| Formula | Symmetry | Method | Remark | E$_{form}$ [eV per atom] | observed |
|---|---|---|---|---|---|
| AgAl$_5$ | #164 | PET-OMat-S (machine-learned potential) | - | -0.02 | - |
| Zr$_2$TiN | #71 | LAK | doubtful: it includes the strain energy of another functional's geometry | -0.98 | - |
| Hg$_3$ZnSTe$_3$ | #38 | PET-OMat-S (machine-learned potential) | - | -0.20 | - |
| TaWMoRu | #216 | DFT (PBEsol) | - | -0.09 | - |
| Pb$_2$Hg$_4$STe$_5$ | #156 | AM05 | doubtful: it includes the strain energy of another functional's geometry | -0.13 | - |
| MgTlO$_6$I | #149 | hybrid DFT (HSE06) | - | -0.92 | - |
| CuAl5 | P-1 | SevenNet-l3i5 (machine-learned potential) | - | -0.03 | - |
| AgY$_4$Ga$_3$ | #123 | MS2 | doubtful: it includes the strain energy of another functional's geometry | -0.58 | - |
| Ba$_2$MnO$_3$ | #71 | DFT (PBEsol) | - | -2.32 | - |
| In$_3$Al$_2$N$_3$P$_2$ | #160 | DFT (r2SCAN) | - | -0.37 | - |
| PtPd$_3$ | #65 | PET-OMAD-S (machine-learned potential) | - | -0.03 | - |
| Mo$_3$Bi | #223 | hybrid DFT (HSE06) | doubtful: it includes the strain energy of another functional's geometry | 0.51 | - |
| strontium scandate | #40 | DFT-LDA | doubtful: it includes the strain energy of another functional's geometry | -3.47 | - |
| cadmium silicon phosphide | #122 | DFT (PBEsol) | - | -0.20 | formation enthalpy = -108.8 kJ/mol, or -0.2819 eV/atom |
| Sc4HfCu | P4/mmm | DFT (r2SCAN) | - | -0.06 | - |
| LuBS$_3$ | #12 | DFT (r2SCAN) | - | -1.26 | - |
| EuLaPd$_2$Sb$_2$ | #164 | DFT (r2SCAN) | - | -1.18 | - |
| TaNb$_3$BiN$_3$ | #8 | DFT (r2SCAN) | - | -0.59 | - |
| Rh$_2$InSn | #123 | BEEF-vdW | - | -0.37 | - |
| NbAl | #63 | PET-OMat-S (machine-learned potential) | - | -0.27 | - |
| ZrV$_2$CuN | #123 | mBEEF | - | -0.59 | - |
| AcLaTl$_2$Se$_3$S | #6 | LAK | doubtful: it includes the strain energy of another functional's geometry | -1.71 | - |
| PdAl$_2$F$_6$ | #225 | SevenNet-l3i5 (machine-learned potential) | - | -1.38 | - |
| shandite-type Rh$_3$In$_2$S$_2$ | - | MS-B86bl | doubtful: it includes the strain energy of another functional's geometry | -0.47 | - |